Computed values

- Sr2IrPtO6 (P-3m1): MS-PBEl (remark: doubtful: it includes the strain energy of another functional's geometry) heat of formation -1.38 eV per atom
- orthorhombic Hf₂O₈SiTi (Cmm2): r2SCAN (remark: doubtful) conduction-band effective mass 1.71 m_e